Calculated properties

compound  symmetry  case  theory  remark  result
S2Se2TiV  P3m1  substitutional chlorine impurity at the sulfur site (Cl_S) (next to 3 Ti), dopant: Cl, 12.5%  DFT-PBEsol  -  density of states within about 0.4 eV of the Fermi energy 0.520 states/eV per atom; spin polarisation of the electronic states near the Fermi level -5.60 %; total magnetic moment per cell 2.761 μB; largest local magnetic moment (spin contribution) 0.773 μB
α-trisilicon tetranitride  -  neutral nitrogen self-interstitial (N_i), supercell of 28 atoms  DFT-PBE  -  total magnetic moment per cell 1 μB; largest local magnetic moment (spin contribution) 0.345 μB
karrooite (magnesium dititanate)  Cmcm  (001) facet, 10.1 Å thick layer  DFT (LDA)  -  electron affinity 4.38 eV
Ga2SeTe  Cm  two-dimensional (2D) nanosheet, 2L  PBE+D3(BJ)  -  directionally averaged hole effective mass (harmonic mean) 0.705 mₑ
arsenic (As)  -  substitutional phosphorus atom (P_As) in a sheet, 1/32 substitution  DFT-PBEsol  doubtful: the cell's symmetry or starting geometry may have kept it from a lower structure  lattice parameter along the a axis 3.684 Å; cell length b 4.425 Å; geometric thickness (center to center of the outermost atoms) 2.464 Å; change in the in-plane area per atom -0.374 %
Cd2Mg3O6Zn  P1  -  DFT-r2SCAN  -  average bond length from Mg to its 4 closest atoms 1.986 Å
TiTaRu4Al2  R-3m  (11-20) surface, 10.7 Å film  DFT-r2SCAN  doubtful: it includes the strain energy of another functional's geometry  γ_surf 2.68 J m-2
Cd2SeTe  P-4m2  neutral selenium monovacancy (V_Se), 32-atom cell, μi = μi(pure element)  PET-OMat-S (machine-learned potential)  -  formation energy E_f 2.54 eV
ilmenite-type magnesium metastannate  R-3  (0001) facet, 14.3 Å thick layer  DFT-PBE  -  γ_surf 0.83 J m-2
AlIn2O6Sc  R3  -  MACE-MPA-0 (machine-learned potential)  -  elastic stiffness c44 78.67 GPa; frequency of the highest optical mode at Γ in the computed cell 627.8 cm⁻¹; Poisson's ratio (Hill) 0.295; polycrystalline P-wave velocity 6.980 km/s; aggregate shear-wave velocity VS 3.767 km/s; Debye temperature derived from elastic moduli 553.0 K
AlNZr3  Cmcm  neutral aluminum-on-zirconium antisite defect (Al_Zr) (15-fold site), supercell of 30 atoms  DFT-PBE  -  largest host-atom relaxation distance 0.078 Å
Al3La3N2O6  Cm  neutral aluminum monovacancy (V_Al) (3-fold site), 28-atom cell, μi = μi(pure element)  DFT-PBEsol  -  formation energy E_f 7.82 eV